When the product complex (PC) for the ligand exchange In(C2H5)F2(g) + Zn(C2H5)2(g) → In(C2H5)2F(g) + Zn(C2H5)F(g) (spin multiplicity 1) is calculated with ωB97X-D3(BJ), the Zn-F distance (bond that the reaction forms) is 1.95 Å and the Zn-F Mayer bond order (bond that the reaction forms) is 0.43.